Computed values

BiIn2S2Sb (Cm), -2% uniaxial strain along [010] by HSE06+D3(BJ) (remark: without LO-TO splitting) → ω_max(Γ) 285 cm-1
Ba2CuZn (R3m) by r2SCAN (remark: without LO-TO splitting) → ω_max(Γ) 134 cm-1
CaPd2Sn (R-3m), +1.5% uniaxial strain along [1-100] by r2SCAN (remark: without LO-TO splitting) → ω_max(Γ) 216 cm-1
CaMgO6ScW (Cm) by SevenNet-0 (machine-learned potential) (remark: without LO-TO splitting) → ω_max(Γ) 765 cm-1
HgF2 (Pnma), +3% uniaxial strain along [100], other dimensions held by r2SCAN (remark: without LO-TO splitting) → ω_max(Γ) 373 cm-1
AuBa2Sb (R-3m) by r2SCAN (remark: without LO-TO splitting) → ω_max(Γ) 98 cm-1
GaMn2Y2 (Cmmm) by HSEsol (remark: without LO-TO splitting) → ω_max(Γ) 328 cm-1
PdAl (P213), -1% biaxial strain in the (001) plane by PBEsol (remark: without LO-TO splitting) → ω_max(Γ) 355 cm-1
Tl2AgRhH6 (P-3m1) by HISS (remark: without LO-TO splitting) → ω_max(Γ) 1890 cm-1
Ge3SnTe8 (P-4) by PBEsol (remark: without LO-TO splitting) → ω_max(Γ) 241 cm-1
Zr3Ti3C4 (C2) by PBEsol (remark: without LO-TO splitting) → ω_max(Γ) 666 cm-1
HgS6Se2Zn7 (P3m1) by Stillinger-Weber (force field) (remark: without LO-TO splitting) → ω_max(Γ) 460 cm-1